Calculated properties

* O6RuSr2Zr [#123]: SevenNet-0 (machine-learned potential) elastic constant C44 54.51 GPa
* CsMgCl3 [R-3m]: MACE-MPA-0 (machine-learned potential) elastic constant C44 8.84 GPa, Voigt-Reuss-Hill Poisson ratio ν_VRH 0.268, polycrystalline longitudinal sound velocity 3.337 km s⁻¹, transverse acoustic velocity v_T in polycrystalline form 1.880 km s⁻¹, θ_D from the mean sound velocity 203.0 K
* Al2N4ScY [#111]: PET-OMAD-S+D3(BJ) (machine-learned potential) elastic constant C44 32.33 GPa, Voigt-Reuss-Hill Poisson ratio ν_VRH 0.374, polycrystalline longitudinal sound velocity 7.501 km s⁻¹, transverse acoustic velocity v_T in polycrystalline form 3.367 km s⁻¹, θ_D from the mean sound velocity 483.6 K
* Co3PtSi4 [R3]: GFN1-xTB (tight binding) elastic constant C44 57.70 GPa, Voigt-Reuss-Hill Poisson ratio ν_VRH 0.346, polycrystalline longitudinal sound velocity 5.176 km s⁻¹, transverse acoustic velocity v_T in polycrystalline form 2.512 km s⁻¹, θ_D from the mean sound velocity 361.5 K
* Zn4GeSiO8 [P3m1]: rigid-ion Morse (force field) elastic constant C44 58.05 GPa, Voigt-Reuss-Hill Poisson ratio ν_VRH 0.357, polycrystalline longitudinal sound velocity 5.500 km s⁻¹, transverse acoustic velocity v_T in polycrystalline form 2.597 km s⁻¹, θ_D from the mean sound velocity 394.6 K
* AlIn2P2Sb [#119]: PET-MAD-S 1.6 (machine-learned potential) elastic constant C44 35.54 GPa, Voigt-Reuss-Hill Poisson ratio ν_VRH 0.297, empirically predicted hardness H_V 4.334 GPa, polycrystalline longitudinal sound velocity 4.653 km s⁻¹, transverse acoustic velocity v_T in polycrystalline form 2.498 km s⁻¹, θ_D from the mean sound velocity 278.6 K
* Ba2ZrPbO6 [P4/mmm]: MACE-MPA-0 (machine-learned potential) elastic constant C44 57.91 GPa, Voigt-Reuss-Hill Poisson ratio ν_VRH 0.270, polycrystalline longitudinal sound velocity 5.428 km s⁻¹, transverse acoustic velocity v_T in polycrystalline form 3.048 km s⁻¹, θ_D from the mean sound velocity 401.4 K
* AuPt [#166]: EAM (force field) elastic constant C44 43.34 GPa, Voigt-Reuss-Hill Poisson ratio ν_VRH 0.381, polycrystalline longitudinal sound velocity 3.522 km s⁻¹, transverse acoustic velocity v_T in polycrystalline form 1.546 km s⁻¹, θ_D from the mean sound velocity 201.7 K
* C3NbTa2 [#164]: PET-OMat-S (machine-learned potential) elastic constant C44 210.2 GPa, Voigt-Reuss-Hill Poisson ratio ν_VRH 0.260, polycrystalline longitudinal sound velocity 6.681 km s⁻¹, transverse acoustic velocity v_T in polycrystalline form 3.804 km s⁻¹, θ_D from the mean sound velocity 561.0 K
* Al2NP [#156], in the Ga2NP lattice: PET-MAD-S 1.6 (machine-learned potential) elastic constant C44 61.17 GPa
* NbRu4Ta2W [#99]: PET-MAD-S 1.6 (machine-learned potential) elastic constant C44 32.33 GPa, Voigt-Reuss-Hill Poisson ratio ν_VRH 0.397, polycrystalline longitudinal sound velocity 4.446 km s⁻¹, transverse acoustic velocity v_T in polycrystalline form 1.834 km s⁻¹, θ_D from the mean sound velocity 247.5 K
* wurtzite GaSb [P63mc]: PET-OMat-S (machine-learned potential) elastic constant C44 23.52 GPa, Voigt-Reuss-Hill Poisson ratio ν_VRH 0.241, empirically predicted hardness H_V 4.115 GPa, polycrystalline longitudinal sound velocity 3.885 km s⁻¹, transverse acoustic velocity v_T in polycrystalline form 2.269 km s⁻¹, θ_D from the mean sound velocity 241.0 K; vs observed: GaSb (F-43m): longitudinal speed of sound 4.26 km/s (298 K), transverse speed of sound 2.52 km/s; GaSb (cubic, F-43m): Debye temperature 269 K (300 K); GaSb (sphalerite, F-43m): Knoop hardness 4.48 GPa (varies by 0.27 GPa with indenter orientation); GaSb (zincblende, F-43m): Poisson's ratio 0.31
* AgMo4 [#139]: SevenNet-l3i5 (machine-learned potential) elastic constant C44 43.93 GPa
* FeMnNi6 [#123]: MEAM (force field) elastic constant C44 101.0 GPa, Voigt-Reuss-Hill Poisson ratio ν_VRH 0.302, polycrystalline longitudinal sound velocity 5.829 km s⁻¹, transverse acoustic velocity v_T in polycrystalline form 3.102 km s⁻¹, θ_D from the mean sound velocity 460.4 K
* PbSi6Sn [#160]: PET-OMAD-S (machine-learned potential) elastic constant C44 29.97 GPa
* Fe4Sb2Zr3 [#189]: MACE-MPA-0 (machine-learned potential) elastic constant C44 70.49 GPa, Voigt-Reuss-Hill Poisson ratio ν_VRH 0.299, polycrystalline longitudinal sound velocity 4.921 km s⁻¹, transverse acoustic velocity v_T in polycrystalline form 2.636 km s⁻¹, θ_D from the mean sound velocity 335.7 K
* Nb2O6PbSn [#123]: MACE-MPA-0 (machine-learned potential) elastic constant C44 32.63 GPa, Voigt-Reuss-Hill Poisson ratio ν_VRH 0.387, polycrystalline longitudinal sound velocity 5.816 km s⁻¹, transverse acoustic velocity v_T in polycrystalline form 2.497 km s⁻¹, θ_D from the mean sound velocity 349.0 K
* AlC2CuMn6 [#123]: PET-OMat-S (machine-learned potential) elastic constant C44 60.36 GPa
* Co3Ni2Si10 [I4/mmm]: PET-OMat-S (machine-learned potential) elastic constant C44 67.31 GPa, Voigt-Reuss-Hill Poisson ratio ν_VRH 0.344, polycrystalline longitudinal sound velocity 6.776 km s⁻¹, transverse acoustic velocity v_T in polycrystalline form 3.303 km s⁻¹, θ_D from the mean sound velocity 471.1 K
* NaLiTa2O6 [R3]: MACE-MPA-0 (machine-learned potential) elastic constant C44 65.38 GPa, Voigt-Reuss-Hill Poisson ratio ν_VRH 0.222, polycrystalline longitudinal sound velocity 5.347 km s⁻¹, transverse acoustic velocity v_T in polycrystalline form 3.197 km s⁻¹, θ_D from the mean sound velocity 463.8 K
* HfZr2Ti2N5 [R-3m]: SevenNet-l3i5 (machine-learned potential) elastic constant C44 147.4 GPa
* AlIn2O6Sc [#187]: SevenNet-0 (machine-learned potential) elastic constant C44 69.58 GPa, Voigt-Reuss-Hill Poisson ratio ν_VRH 0.335, polycrystalline longitudinal sound velocity 6.861 km s⁻¹, transverse acoustic velocity v_T in polycrystalline form 3.420 km s⁻¹, θ_D from the mean sound velocity 495.2 K
* WSO6 [P4/mmm]: PET-OMat-S (machine-learned potential) elastic constant C44 84.21 GPa
* MgCdSe2 [R-3m], on the lattice of MgZnSe2: PET-MAD-S 1.6 (machine-learned potential) elastic constant C44 52.51 GPa